Relaxed structures from a DFT study of these cases:
- the reaction Sc(dmae)* + F* + Hdmae(g) → Sc(dmae)2* + HF(g) (dmae = 2-dimethylaminoethoxide) at a top Sc atom (originally bonded to 5 F) on ScF3(100) at its fivefold site
- the reaction Sc(dmae)2* + F* → Sc vacancy + ScF(dmae)2(g) (dmae = 2-dimethylaminoethoxide) at a top Sc atom (originally bonded to 5 F) on ScF3(100) at its fivefold site
- the reaction Sc* + 3 F* → Sc vacancy + ScF3(g) at a top Sc atom (originally bonded to 5 F) on ScF3(100) at its fivefold site
- the reaction Sc* + 3 F* + 2 Hdmae(g) → Sc vacancy + ScF(dmae)2(g) + 2 HF(g) (dmae = 2-dimethylaminoethoxide) at a top Sc atom (originally bonded to 5 F) on ScF3(100) at its fivefold site
- the etch reaction ScF3(s) + 2 Hdmae(g) → ScF(dmae)2(g) + 2 HF(g) (dmae = 2-dimethylaminoethoxide) of bulk ScF3 (Pm-3m)
- a top Sc atom (originally bonded to 5 F) carrying 1 dmae (the surface has 1 F fewer; dmae = 2-dimethylaminoethoxide) on ScF3(100) at its fivefold site
- a top Sc atom (originally bonded to 5 F) carrying 2 dmae (the surface has 2 F fewer; dmae = 2-dimethylaminoethoxide) on ScF3(100) at its fivefold site

They can include metastable forms and reference structures, such as a clean host or a free molecule. Learned potentials proposed many of the starting structures, and made any amorphous part.

A slab (C8F88H20N2O2Sc30), relaxed in r2SCAN+rVV10 with the first 35 atoms held:
150
Lattice="12.7155 0 0 0 12.7155 0 0 0 32.5" pbc="T T F"
F 8.837 1.39 6.002
F 1.21 3.934 6.002
F 6.298 6.477 6
F 11.379 9.02 6.001
F 3.749 11.561 6.002
Sc 8.912 1.263 7.825
Sc 1.282 3.806 7.824
Sc 6.368 6.349 7.822
Sc 11.455 8.892 7.823
Sc 3.825 11.435 7.824
F 10.866 0.598 7.906
F 0.639 1.844 7.917
F 3.237 3.141 7.907
F 5.725 4.387 7.915
F 8.323 5.684 7.906
F 10.812 6.931 7.918
F 0.694 8.227 7.903
F 3.183 9.474 7.919
F 5.78 10.771 7.904
F 8.268 12.017 7.918
F 4.487 0.663 8.087
F 6.963 1.904 8.101
F 9.573 3.205 8.089
F 12.049 4.447 8.099
F 1.943 5.748 8.091
F 4.419 6.989 8.096
F 7.029 8.292 8.088
F 9.506 9.533 8.1
F 12.117 10.835 8.087
F 1.877 12.076 8.102
Sc 0.005 0.001 8.293
Sc 5.091 2.544 8.293
Sc 10.177 5.087 8.293
Sc 2.548 7.63 8.292
Sc 7.634 10.173 8.293
F 3.895 11.309 9.949
F 8.982 1.181 9.987
F 1.364 3.727 9.966
F 6.434 6.251 9.974
F 11.495 8.844 10.051
F 12.616 0.096 10.207
F 4.988 2.698 10.205
F 10.1 5.181 10.207
F 2.491 7.746 10.213
F 7.543 10.248 10.2
F 6.944 1.815 11.913
Sc 1.29 3.806 11.917
Sc 6.37 6.339 11.924
Sc 3.801 11.435 11.891
F 1.864 11.972 11.917
F 4.354 0.661 11.983
Sc 8.901 1.265 11.966
F 12.064 4.354 12.017
F 1.839 5.747 12.044
F 4.432 6.899 12.002
F 0.746 1.881 12.102
F 9.449 3.207 12.069
F 6.905 8.29 12.07
Sc 11.45 8.895 12.062
F 9.478 9.432 12.099
F 5.735 10.897 12.142
F 11.986 10.856 12.14
F 8.373 12.025 12.09
F 10.851 0.762 12.207
F 3.218 3.264 12.212
F 5.818 4.415 12.211
F 8.295 5.805 12.195
F 10.909 6.947 12.164
F 0.687 8.35 12.229
F 3.284 9.504 12.202
Sc 7.623 10.177 12.216
Sc 0.001 0.005 12.262
Sc 5.099 2.522 12.258
Sc 10.187 5.077 12.267
Sc 2.555 7.621 12.279
F 8.611 1.271 13.981
F 1.241 3.851 13.997
F 6.303 6.44 14.003
F 3.734 11.574 13.956
F 11.386 8.918 14.088
F 0.374 0.039 14.196
F 5.158 2.363 14.228
F 10.235 4.991 14.219
F 2.679 7.48 14.242
F 7.516 10.266 14.207
F 10.675 0.094 14.993
Sc 9.139 1.073 15.901
Sc 1.333 3.741 15.903
Sc 6.353 6.282 15.904
Sc 3.684 11.432 15.858
F 9.605 3.031 16.02
F 0.62 8.151 16.105
F 3.145 9.547 16.122
F 9.421 9.457 16.068
Sc 12.413 0.019 16.165
F 0.574 1.914 16.219
F 3.182 3.039 16.183
F 5.744 4.41 16.158
F 8.211 5.673 16.221
F 10.77 6.903 16.157
Sc 11.412 8.827 16.171
Sc 7.567 10.131 16.202
F 5.585 10.741 16.229
F 12.097 10.778 16.176
F 4.469 0.483 16.324
F 7.17 1.807 16.27
Sc 5.229 2.416 16.349
F 12.199 4.383 16.289
Sc 10.195 4.972 16.34
F 1.98 5.572 16.332
F 4.52 6.906 16.321
F 6.918 8.178 16.312
F 1.874 12.075 16.26
Sc 2.53 7.572 16.368
O 8.197 12.042 16.701
O 10.779 0.851 17.232
F 11.269 8.997 18.046
C 7.862 12.363 18.053
H 6.797 12.61 18.126
H 2.247 0.72 18.176
F 5.145 2.427 18.201
F 10.104 4.803 18.184
F 2.622 7.774 18.204
H 8.405 0.542 18.391
H 11.627 2.33 18.4
H 1.615 11.013 18.398
C 11.054 1.4 18.504
N 7.517 9.981 18.52
N 0.308 12.663 18.523
H 9.227 8.736 18.631
H 5.574 9.163 18.616
H 1.057 1.913 18.705
H 7.663 7.891 18.72
H 12.645 10.587 18.711
C 1.399 0.888 18.837
H 5.642 10.923 18.787
H 9.314 10.994 18.801
C 8.25 11.199 18.939
C 0.716 11.305 18.938
H 10.133 1.671 19.034
C 8.213 8.779 19.026
C 6.139 9.99 19.045
C 11.811 0.345 19.279
H 11.178 12.175 19.367
H 1.719 0.762 19.878
H 0.929 11.285 20.014
H 8.066 11.416 20
H 8.254 8.803 20.121
H 6.152 9.886 20.136
H 12.078 0.679 20.29

A slab (C8F88H20N2O2Sc30), relaxed in r2SCAN+rVV10 with the first 35 atoms held:
150
Lattice="12.7155 0 0 0 12.7155 0 0 0 32.5" pbc="T T F"
F 8.837 1.39 6.002
F 1.21 3.934 6.002
F 6.298 6.477 6
F 11.379 9.02 6.001
F 3.749 11.561 6.002
Sc 8.912 1.263 7.825
Sc 1.282 3.806 7.824
Sc 6.368 6.349 7.822
Sc 11.455 8.892 7.823
Sc 3.825 11.435 7.824
F 10.866 0.598 7.906
F 0.639 1.844 7.917
F 3.237 3.141 7.907
F 5.725 4.387 7.915
F 8.323 5.684 7.906
F 10.812 6.931 7.918
F 0.694 8.227 7.903
F 3.183 9.474 7.919
F 5.78 10.771 7.904
F 8.268 12.017 7.918
F 4.487 0.663 8.087
F 6.963 1.904 8.101
F 9.573 3.205 8.089
F 12.049 4.447 8.099
F 1.943 5.748 8.091
F 4.419 6.989 8.096
F 7.029 8.292 8.088
F 9.506 9.533 8.1
F 12.117 10.835 8.087
F 1.877 12.076 8.102
Sc 0.005 0.001 8.293
Sc 5.091 2.544 8.293
Sc 10.177 5.087 8.293
Sc 2.548 7.63 8.292
Sc 7.634 10.173 8.293
F 3.903 11.302 9.944
F 8.981 1.18 9.987
F 1.368 3.72 9.964
F 6.437 6.251 9.975
F 11.493 8.838 10.059
F 12.607 0.11 10.204
F 4.992 2.702 10.206
F 10.098 5.19 10.207
F 2.49 7.752 10.213
F 7.533 10.246 10.201
F 6.946 1.818 11.92
Sc 1.291 3.806 11.913
Sc 6.37 6.339 11.924
Sc 3.797 11.437 11.883
F 1.861 11.978 11.893
F 4.359 0.661 11.97
Sc 8.901 1.264 11.966
F 12.066 4.357 12.003
F 1.844 5.747 12.031
F 4.434 6.903 11.998
F 0.743 1.885 12.114
F 9.448 3.205 12.058
F 6.906 8.29 12.079
Sc 11.447 8.896 12.073
F 9.474 9.433 12.098
F 11.987 10.856 12.127
F 8.368 12.026 12.083
F 10.848 0.76 12.213
F 3.218 3.26 12.212
F 5.815 4.416 12.212
F 8.294 5.801 12.202
F 10.904 6.947 12.186
F 0.684 8.345 12.238
F 3.279 9.507 12.205
Sc 7.621 10.178 12.219
F 5.728 10.893 12.159
Sc 0 0.004 12.259
Sc 5.098 2.521 12.257
Sc 10.188 5.074 12.264
Sc 2.554 7.621 12.278
F 3.688 11.603 13.939
F 8.615 1.261 13.986
F 1.247 3.876 13.991
F 6.299 6.435 14.003
F 11.383 8.942 14.098
F 0.356 0.022 14.193
F 5.155 2.357 14.23
F 10.251 4.946 14.212
F 2.686 7.474 14.241
F 7.539 10.289 14.21
F 10.677 0.1 15.009
Sc 3.651 11.438 15.836
Sc 9.138 1.063 15.909
Sc 1.348 3.746 15.895
Sc 6.364 6.273 15.903
F 9.586 3.023 16.042
F 10.794 6.882 16.112
F 0.631 8.17 16.104
F 9.406 9.44 16.111
F 3.159 9.544 16.121
F 5.564 10.752 16.134
Sc 12.418 0.025 16.175
F 0.653 1.893 16.182
F 3.201 3.067 16.197
F 5.767 4.397 16.173
F 8.226 5.662 16.196
Sc 11.406 8.822 16.196
Sc 7.551 10.137 16.205
F 12.054 10.79 16.242
F 1.818 12.017 16.234
F 4.42 0.488 16.325
F 7.159 1.762 16.266
F 12.201 4.339 16.298
Sc 10.205 4.966 16.326
F 1.971 5.581 16.336
F 4.53 6.899 16.314
F 6.952 8.162 16.316
Sc 5.23 2.405 16.352
Sc 2.535 7.576 16.366
O 8.246 12.008 16.767
O 10.784 0.875 17.25
F 11.29 8.904 18.065
F 5.168 2.397 18.205
F 10.113 4.811 18.175
F 2.657 7.775 18.202
C 8.171 12.291 18.164
H 7.98 0.645 18.336
H 2.226 0.94 18.309
H 5.059 9.781 18.384
H 6.09 11.881 18.417
N 0.285 0.128 18.51
C 10.93 1.468 18.526
H 0.239 2.207 18.517
H 10.609 2.516 18.513
N 7.149 10.08 18.473
H 9.128 12.04 18.631
H 6.005 8.324 18.672
H 2.159 11.912 18.653
H 9.255 9.889 18.763
C 7.043 11.517 18.807
C 1.71 0.163 18.874
H 8.349 8.395 18.853
C 5.927 9.383 18.906
H 0.143 10.767 18.851
H 11.324 11.61 18.876
C 12.382 1.392 18.961
C 8.323 9.452 19.115
C 12.369 11.685 19.169
H 10.301 0.941 19.254
H 1.826 0.361 19.946
H 7.048 11.664 19.896
H 5.783 9.495 19.987
H 12.459 1.488 20.053
H 8.261 9.548 20.206
H 12.436 11.775 20.261

A slab (C8F88H20N2O2Sc30), relaxed in r2SCAN+rVV10 with the first 35 atoms held:
150
Lattice="12.7155 0 0 0 12.7155 0 0 0 32.5" pbc="T T F"
F 8.837 1.39 6.002
F 1.21 3.934 6.002
F 6.298 6.477 6
F 11.379 9.02 6.001
F 3.749 11.561 6.002
Sc 8.912 1.263 7.825
Sc 1.282 3.806 7.824
Sc 6.368 6.349 7.822
Sc 11.455 8.892 7.823
Sc 3.825 11.435 7.824
F 10.866 0.598 7.906
F 0.639 1.844 7.917
F 3.237 3.141 7.907
F 5.725 4.387 7.915
F 8.323 5.684 7.906
F 10.812 6.931 7.918
F 0.694 8.227 7.903
F 3.183 9.474 7.919
F 5.78 10.771 7.904
F 8.268 12.017 7.918
F 4.487 0.663 8.087
F 6.963 1.904 8.101
F 9.573 3.205 8.089
F 12.049 4.447 8.099
F 1.943 5.748 8.091
F 4.419 6.989 8.096
F 7.029 8.292 8.088
F 9.506 9.533 8.1
F 12.117 10.835 8.087
F 1.877 12.076 8.102
Sc 0.005 0.001 8.293
Sc 5.091 2.544 8.293
Sc 10.177 5.087 8.293
Sc 2.548 7.63 8.292
Sc 7.634 10.173 8.293
F 9.003 1.176 9.986
F 1.324 3.738 10.031
F 6.408 6.267 9.974
F 11.526 8.796 9.972
F 3.943 11.31 9.953
F 12.608 0.105 10.204
F 5.021 2.696 10.202
F 10.125 5.195 10.21
F 2.453 7.744 10.213
F 7.491 10.276 10.203
F 6.973 1.835 11.907
Sc 6.359 6.345 11.925
Sc 11.447 8.896 11.92
Sc 3.812 11.439 11.892
F 1.878 11.983 11.886
F 4.399 0.647 11.981
Sc 8.916 1.271 11.963
Sc 1.29 3.797 12.039
F 4.426 6.923 12.014
F 9.49 9.444 11.968
F 11.992 10.826 12.023
F 9.476 3.212 12.08
F 12.051 4.382 12.105
F 1.844 5.76 12.1
F 8.283 5.813 12.128
F 6.919 8.298 12.078
F 3.268 9.515 12.141
F 8.355 12.034 12.104
F 10.85 0.72 12.23
F 0.726 1.851 12.169
F 3.239 3.24 12.187
F 5.814 4.428 12.227
F 10.896 6.979 12.155
Sc 7.63 10.18 12.215
Sc 5.111 2.524 12.259
Sc 10.179 5.089 12.27
Sc 2.545 7.628 12.274
F 0.65 8.353 12.251
F 5.739 10.873 12.263
Sc 0.01 12.702 12.259
F 8.678 1.296 13.977
F 1.29 3.79 14.045
F 6.316 6.468 14.01
F 11.271 9.008 14.004
F 3.645 11.568 13.955
F 5.228 2.316 14.21
F 10.065 5.19 14.221
F 2.687 7.665 14.235
F 7.763 10.186 14.226
F 0.26 12.461 14.199
F 10.59 12.639 15.077
Sc 9.122 1.093 15.912
Sc 6.343 6.297 15.913
Sc 11.393 8.847 15.904
Sc 3.649 11.434 15.857
F 0.518 1.793 16.046
F 9.539 3.077 16.028
F 12.082 4.426 16.009
F 3.253 3.027 16.091
Sc 1.311 3.728 16.131
F 5.771 4.422 16.145
F 1.964 5.676 16.082
F 0.565 8.268 16.07
F 5.622 10.764 16.097
F 7.163 1.775 16.216
F 3.204 9.55 16.214
Sc 7.567 10.16 16.214
Sc 12.367 12.709 16.191
Sc 5.197 2.424 16.334
Sc 10.189 4.985 16.326
F 8.205 5.76 16.27
F 10.788 7.021 16.311
Sc 2.523 7.567 16.349
F 6.928 8.214 16.322
F 1.799 11.954 16.282
F 4.433 0.46 16.357
F 4.522 6.947 16.379
F 9.491 9.446 16.363
F 11.947 10.676 16.476
O 8.192 12.048 16.745
O 10.774 0.929 17.21
F 1.191 3.732 17.995
C 7.791 12.419 18.064
H 6.734 12.706 18.073
H 2.252 0.422 18.227
F 5.265 2.382 18.187
H 11.803 2.419 18.225
F 10.12 4.896 18.176
F 2.429 7.789 18.185
H 8.348 0.587 18.411
C 11.125 1.58 18.422
H 5.423 9.258 18.495
N 7.381 10.049 18.54
H 1.296 10.842 18.496
H 1.228 1.809 18.606
N 0.222 12.655 18.565
H 9.039 8.756 18.734
H 5.51 11.02 18.675
C 1.42 0.764 18.837
H 7.462 7.963 18.807
H 10.242 1.996 18.92
H 12.304 10.675 18.918
C 5.967 10.076 18.967
H 9.161 11.057 18.955
C 8.09 11.268 18.999
C 8.021 8.847 19.107
C 0.476 11.29 19.056
C 11.781 0.528 19.288
H 11.057 12.444 19.466
H 1.693 0.68 19.896
H 7.821 11.506 20.037
H 5.899 9.974 20.055
H 0.737 11.305 20.121
H 8.036 8.9 20.201
H 12.098 0.927 20.259

A slab (C8F88H20N2O2Sc30), relaxed in r2SCAN+rVV10 with the first 35 atoms held:
150
Lattice="12.7155 0 0 0 12.7155 0 0 0 32.5" pbc="T T F"
F 8.837 1.39 6.002
F 1.21 3.934 6.002
F 6.298 6.477 6
F 11.379 9.02 6.001
F 3.749 11.561 6.002
Sc 8.912 1.263 7.825
Sc 1.282 3.806 7.824
Sc 6.368 6.349 7.822
Sc 11.455 8.892 7.823
Sc 3.825 11.435 7.824
F 10.866 0.598 7.906
F 0.639 1.844 7.917
F 3.237 3.141 7.907
F 5.725 4.387 7.915
F 8.323 5.684 7.906
F 10.812 6.931 7.918
F 0.694 8.227 7.903
F 3.183 9.474 7.919
F 5.78 10.771 7.904
F 8.268 12.017 7.918
F 4.487 0.663 8.087
F 6.963 1.904 8.101
F 9.573 3.205 8.089
F 12.049 4.447 8.099
F 1.943 5.748 8.091
F 4.419 6.989 8.096
F 7.029 8.292 8.088
F 9.506 9.533 8.1
F 12.117 10.835 8.087
F 1.877 12.076 8.102
Sc 0.005 0.001 8.293
Sc 5.091 2.544 8.293
Sc 10.177 5.087 8.293
Sc 2.548 7.63 8.292
Sc 7.634 10.173 8.293
F 3.873 11.309 9.945
F 8.989 1.203 9.981
F 1.342 3.716 9.974
F 6.412 6.283 9.995
F 11.469 8.824 9.994
F 12.624 0.129 10.204
F 4.992 2.694 10.205
F 10.112 5.192 10.213
F 2.551 7.723 10.211
F 7.58 10.201 10.214
F 6.961 1.863 11.938
Sc 1.284 3.805 11.924
Sc 6.362 6.357 11.95
Sc 3.809 11.434 11.889
F 1.878 12.01 11.911
F 4.39 0.654 11.984
Sc 8.908 1.272 11.957
F 12.07 4.402 12.044
F 1.869 5.732 12.042
Sc 11.448 8.904 11.971
F 0.709 1.891 12.149
F 9.488 3.209 12.077
F 4.433 6.946 12.085
F 0.669 8.315 12.052
F 9.512 9.493 12.113
F 12.007 10.849 12.054
F 5.728 10.856 12.075
F 8.351 12.049 12.051
F 10.85 0.738 12.21
F 3.201 3.233 12.202
F 5.776 4.435 12.206
F 8.276 5.775 12.195
F 10.857 6.981 12.179
F 6.95 8.288 12.158
F 3.237 9.515 12.215
Sc 0.005 0 12.25
Sc 5.096 2.528 12.259
Sc 10.178 5.09 12.276
Sc 2.534 7.626 12.274
Sc 7.629 10.196 12.273
F 3.764 11.548 13.949
F 8.665 1.272 13.973
F 1.239 3.843 14.009
F 6.286 6.402 14.035
F 11.652 8.925 14.006
F 5.116 2.376 14.231
F 10.221 5.032 14.24
F 2.455 7.515 14.248
F 7.414 10.489 14.231
F 0.352 12.643 14.193
F 9.27 9.05 14.988
F 10.656 12.681 14.999
Sc 3.784 11.335 15.849
Sc 9.136 1.003 15.891
Sc 1.283 3.694 15.912
Sc 6.259 6.27 15.937
Sc 11.112 8.839 15.904
F 9.573 2.987 16.056
F 3.098 9.49 16.14
F 5.657 10.631 16.137
F 0.554 1.839 16.194
F 7.144 1.755 16.209
F 3.133 3.007 16.225
F 5.665 4.392 16.208
F 8.128 5.599 16.227
Sc 7.838 9.971 16.178
F 1.91 11.964 16.244
Sc 12.42 12.637 16.153
F 4.476 0.427 16.335
Sc 5.206 2.375 16.348
F 12.132 4.326 16.284
F 1.873 5.555 16.329
F 4.402 6.917 16.272
F 10.669 6.923 16.281
F 0.374 8.17 16.267
F 11.975 10.671 16.276
Sc 10.116 4.931 16.353
Sc 2.341 7.576 16.367
F 6.962 8.108 16.379
O 8.241 11.963 16.674
O 10.803 0.804 17.198
F 9.718 9.544 17.237
H 6.698 12.622 17.889
C 7.754 12.345 17.961
H 2.243 0.567 18.153
F 5.167 2.361 18.202
F 10.079 4.8 18.202
F 2.468 7.743 18.208
H 8.278 0.528 18.326
H 11.664 2.262 18.383
H 5.275 9.307 18.386
H 1.543 10.869 18.353
C 11.07 1.343 18.473
N 7.26 10.011 18.529
H 5.432 11.071 18.494
N 0.288 12.557 18.504
H 1.082 1.789 18.679
H 12.569 10.505 18.7
C 1.402 0.758 18.816
C 5.825 10.123 18.853
C 0.669 11.193 18.914
H 10.147 1.627 18.993
H 7.209 7.957 18.964
H 8.826 8.681 19.015
H 9.039 10.991 18.999
C 7.976 11.232 18.962
C 11.795 0.268 19.252
C 7.78 8.837 19.256
H 11.135 12.117 19.33
H 1.717 0.629 19.858
H 5.685 10.076 19.94
H 0.896 11.161 19.987
H 7.646 11.541 19.964
H 12.064 0.591 20.267
H 7.665 8.98 20.338

A molecule (C8FH20N2O2Sc), relaxed in r2SCAN+rVV10:
34
C8FH20N2O2Sc
Sc -0.002 -0.293 -0.511
F -0.013 -1.235 -2.155
O -1.616 0.601 0.167
C -2.393 0.027 1.168
C -1.609 -1.086 1.862
N -0.934 -1.935 0.856
C 0.032 -2.832 1.496
C -1.902 -2.705 0.065
H -2.682 0.764 1.933
H -3.335 -0.371 0.758
H -2.25 -1.696 2.519
H -0.818 -0.64 2.47
H -0.465 -3.514 2.2
H 0.777 -2.237 2.021
H 0.536 -3.424 0.732
H -1.367 -3.297 -0.676
H -2.494 -3.371 0.707
H -2.574 -2.03 -0.462
O 1.623 -0.168 0.586
C 2.404 0.982 0.592
C 1.619 2.147 -0.01
N 0.932 1.711 -1.246
C -0.033 2.722 -1.688
C 1.889 1.414 -2.319
H 3.341 0.827 0.032
H 2.703 1.268 1.612
H 2.261 3.02 -0.21
H 0.835 2.449 0.689
H -0.546 2.365 -2.581
H -0.772 2.876 -0.903
H 0.466 3.671 -1.923
H 1.345 1.076 -3.199
H 2.483 2.302 -2.573
H 2.56 0.614 -2.009
